formula; symmetry; method; remark; ΔE_mix vs. I4/mmm Ba5Au2O8 and I4/mmm Sr5Au2O8 [meV atom⁻¹]
Ba4SrAu2O8; I4/mmm; PBEsol+D3(BJ); doubtful: it includes the strain energy of another functional's geometry; 34.78
Ba2Sr3Au2O8; Fmm2; DFT-HSE06; -; -2.232